DFT results

[PBEsol] tetragonal ordered Ba0.25Sr0.5Ca0.25O (space group P4/mmm): heat of formation = -2.72 eV per atom